Computed values

1. CsGeI6Sb (P312): PET-OMAD-S (machine-learned potential) VRH shear modulus G 3.10 GPa, E_Hill 8.37 GPa, C11 15.81 GPa, C12 8.42 GPa, C13 7.46 GPa, C33 9.61 GPa
2. RbLiSe (P4/nmm): PET-OMat-S (machine-learned potential) VRH shear modulus G 13.37 GPa, E_Hill 33.12 GPa, C11 40.71 GPa, C12 12.49 GPa, C13 13.69 GPa, C33 30.18 GPa
3. Br6NaRb2Rh (P-3m1): PET-MAD-S 1.6 (machine-learned potential) VRH shear modulus G 6.55 GPa, E_Hill 16.41 GPa, C11 25.32 GPa, C12 7.48 GPa, C13 2.88 GPa, C33 22.84 GPa
4. AlGaIn4N6 (P3m1): GFN1-xTB (tight binding) VRH shear modulus G 32.20 GPa, E_Hill 85.48 GPa, C11 127.0 GPa, C12 59.11 GPa, C13 55.75 GPa, C33 148.6 GPa
5. AgBr6Na2Y (R3): GGA-PBEsol VRH shear modulus G 5.29 GPa, E_Hill 13.78 GPa, C11 24.37 GPa, C12 10.67 GPa, C13 6.00 GPa, C33 15.57 GPa
6. CoFeO3 (R3c): GGA-PBEsol VRH shear modulus G 86.15 GPa, E_Hill 209.6 GPa, polycrystalline Poisson's ratio ν (Hill average) 0.216, longitudinal sound speed in the polycrystalline material 6.244 km s⁻¹, transverse sound velocity vt of the polycrystalline aggregate 3.756 km s⁻¹, θD from elastic constants 597.8 K
7. CaI6In2Pb (R3): PET-OMat-S (machine-learned potential) VRH shear modulus G 4.05 GPa, E_Hill 11.12 GPa, C11 20.39 GPa, C12 14.17 GPa, C13 11.91 GPa, C33 17.55 GPa
8. MoP4Ta2Zr (P3m1): PET-MAD-S 1.6 (machine-learned potential) VRH shear modulus G 111.5 GPa, E_Hill 269.9 GPa, C11 251.1 GPa, C12 75.39 GPa, C13 107.8 GPa, C33 335.2 GPa
9. La3Mg2Ga (P-3m1): PET-MAD-S 1.6 (machine-learned potential) VRH shear modulus G 11.02 GPa, E_Hill 30.09 GPa, C11 66.24 GPa, C12 29.17 GPa, C13 18.77 GPa, C33 70.12 GPa
10. Al2CuGa2InO8 (Imm2): MACE-MPA-0 (machine-learned potential) VRH shear modulus G 63.63 GPa, E_Hill 168.8 GPa, max. Γ phonon freq. (computed cell) 694.4 cm-1, mixing enthalpy with respect to F-43m CuInAl4O8 and F-43m CuInGa4O8 4.621 meV per atom, polycrystalline Poisson's ratio ν (Hill average) 0.326, longitudinal sound speed in the polycrystalline material 6.698 km s⁻¹
11. Mg3MoP4 (Pmn2_1): GGA-PBEsol VRH shear modulus G 10.49 GPa, E_Hill 29.66 GPa, polycrystalline Poisson's ratio ν (Hill average) 0.414, longitudinal sound speed in the polycrystalline material 5.236 km s⁻¹, transverse sound velocity vt of the polycrystalline aggregate 2.009 km s⁻¹
12. KLaO2 (P6_3/mmc): SevenNet-l3i5 (machine-learned potential) VRH shear modulus G 31.09 GPa, E_Hill 80.81 GPa, C11 150.0 GPa, C12 57.76 GPa, C13 27.52 GPa, C33 100.8 GPa
13. SrPd4Ag (F-43m): PET-OMAD-S (machine-learned potential) VRH shear modulus G 41.29 GPa, E_Hill 110.6 GPa, C11 161.2 GPa, C12 91.38 GPa, C44 46.17 GPa, polycrystalline Poisson's ratio ν (Hill average) 0.339
14. Sc4InN5 (I4/m): PET-OMAD-S (machine-learned potential) VRH shear modulus G 134.6 GPa, E_Hill 328.9 GPa, C11 366.5 GPa, C12 111.9 GPa, C13 113.4 GPa, C33 362.4 GPa
15. In2PbRb2Sn (P4mm): DFT-LDA VRH shear modulus G 10.51 GPa, E_Hill 27.37 GPa, C11 40.46 GPa, C12 23.23 GPa, C13 13.21 GPa, C33 32.09 GPa
16. YScAlN3 (P3m1): PET-OMat-S (machine-learned potential) VRH shear modulus G 106.6 GPa, E_Hill 268.4 GPa, C11 342.4 GPa, C12 126.9 GPa, C13 82.34 GPa, C33 402.9 GPa
17. Al3GaSrY (R3m): SevenNet-l3i5 (machine-learned potential) VRH shear modulus G 23.88 GPa, E_Hill 63.77 GPa, max. Γ phonon freq. (computed cell) 294.1 cm-1, mixing enthalpy with respect to F-43m SrYAl4 and F-43m SrYGa4 -11.11 meV per atom, polycrystalline Poisson's ratio ν (Hill average) 0.335, longitudinal sound speed in the polycrystalline material 4.798 km s⁻¹
18. Fe2O5 (C2/m): PET-OMat-S (machine-learned potential) (remark: not the ground state) VRH shear modulus G 28.41 GPa, E_Hill 74.48 GPa, polycrystalline Poisson's ratio ν (Hill average) 0.310, longitudinal sound speed in the polycrystalline material 5.239 km s⁻¹, transverse sound velocity vt of the polycrystalline aggregate 2.747 km s⁻¹, θD from elastic constants 398.7 K
19. Hg2MgSe6Zn3 (P3m1): GGA-PBEsol VRH shear modulus G 18.83 GPa, E_Hill 50.73 GPa, C11 79.49 GPa, C12 43.72 GPa, C13 37.83 GPa
20. NbInO2 (R-3m): MACE-MPA-0 (machine-learned potential) VRH shear modulus G 42.31 GPa, E_Hill 113.1 GPa, C11 176.0 GPa, C12 91.55 GPa, C13 57.20 GPa, C33 285.5 GPa
21. MgO8S2Sr (P-3m1): MACE-MPA-0 (machine-learned potential) VRH shear modulus G 25.20 GPa, E_Hill 65.06 GPa, C11 109.3 GPa, C12 61.09 GPa, C13 22.51 GPa, C33 66.52 GPa
22. F6RhTl (R-3): PET-MAD-S 1.6+D3(BJ) (machine-learned potential) VRH shear modulus G 24.08 GPa, E_Hill 62.65 GPa, C11 78.45 GPa, C12 27.95 GPa, C13 45.26 GPa, C33 84.13 GPa
23. AlCo3GaSr (P6_3/mmc): SevenNet-0 (machine-learned potential) VRH shear modulus G 53.66 GPa, E_Hill 138.7 GPa, max. Γ phonon freq. (computed cell) 386.0 cm-1, mixing enthalpy with respect to P6/mmm SrCo3Ga2 and P6/mmm SrCo3Al2 -2.109 meV per atom, polycrystalline Poisson's ratio ν (Hill average) 0.293, longitudinal sound speed in the polycrystalline material 5.416 km s⁻¹
24. AgCuGeHgSe3Te (P1): PET-OMAD-S (machine-learned potential) VRH shear modulus G 15.32 GPa, E_Hill 41.84 GPa, max. Γ phonon freq. (computed cell) 247.1 cm-1, mixing enthalpy with respect to Cm Ag2HgGeSe3Te and Cm Cu2HgGeSe3Te -0.890 meV per atom, polycrystalline Poisson's ratio ν (Hill average) 0.366, longitudinal sound speed in the polycrystalline material 3.311 km s⁻¹
25. bismuth oxyselenide (I4/mmm), at 2.5 GPa: r²SCAN VRH shear modulus G 35.10 GPa, E_Hill 94.13 GPa, C11 182.0 GPa, C12 87.82 GPa, C13 55.15 GPa; vs measured: Bi2O2Se (I4/mmm) at ambient pressure: Young's modulus 59.9 GPa
26. cubic perovskite barium metasilicate: optPBE-vdW VRH shear modulus G 123.1 GPa, E_Hill 300.3 GPa, C11 254.1 GPa, C12 141.1 GPa, C44 205.8 GPa
27. Na2Se5 (C2/m): GGA-PBEsol VRH shear modulus G 7.45 GPa, E_Hill 20.58 GPa, polycrystalline Poisson's ratio ν (Hill average) 0.380, longitudinal sound speed in the polycrystalline material 2.986 km s⁻¹, transverse sound velocity vt of the polycrystalline aggregate 1.313 km s⁻¹, θD from elastic constants 152.6 K
28. ordered SrTi0.5Zr0.5O3 (C2/m): GGA-PBEsol VRH shear modulus G 65.34 GPa, E_Hill 173.8 GPa, polycrystalline Poisson's ratio ν (Hill average) 0.330, longitudinal sound speed in the polycrystalline material 6.929 km s⁻¹, transverse sound velocity vt of the polycrystalline aggregate 3.493 km s⁻¹
29. AlHfNb (Imma): PET-OMat-S (machine-learned potential) (remark: doubtful: it relaxed to a cell whose proportions differ from the given one's by over 8%) VRH shear modulus G 35.56 GPa, E_Hill 96.54 GPa, polycrystalline Poisson's ratio ν (Hill average) 0.357, longitudinal sound speed in the polycrystalline material 4.341 km s⁻¹, transverse sound velocity vt of the polycrystalline aggregate 2.045 km s⁻¹, θD from elastic constants 254.9 K
30. ZrTiPd (P4/mmm): SevenNet-l3i5 (machine-learned potential) VRH shear modulus G 31.96 GPa, E_Hill 88.85 GPa, C11 173.1 GPa, C12 119.7 GPa, C13 119.7 GPa, C33 152.4 GPa
31. ordered BeZnS0.5Te1.5 (Pmm2): PET-MAD-S 1.6 (machine-learned potential) VRH shear modulus G 34.32 GPa, E_Hill 85.78 GPa, polycrystalline Poisson's ratio ν (Hill average) 0.250, longitudinal sound speed in the polycrystalline material 4.515 km s⁻¹, transverse sound velocity vt of the polycrystalline aggregate 2.608 km s⁻¹, θD from elastic constants 302.3 K
32. Br3ClCs2Pd (Amm2): PET-MAD-S 1.6+D3(BJ) (machine-learned potential) VRH shear modulus G 7.67 GPa, E_Hill 18.94 GPa, polycrystalline Poisson's ratio ν (Hill average) 0.235, longitudinal sound speed in the polycrystalline material 2.390 km s⁻¹, transverse sound velocity vt of the polycrystalline aggregate 1.407 km s⁻¹, θD from elastic constants 136.1 K